Calculated properties

DFT (r2SCAN) run on cubic zirconium monocarbide (space group Fm-3m), Ir diffusion via vacancies, substituting for C, as a complex with a vacant C site finished: local magnetic moment on Ir in the most stable configuration = 0 μB, defect-induced volume change upon relaxation, lowest-energy state = 17.3 Å3, shortest Ir-Zr distance in the lowest-energy state = 2.47 Å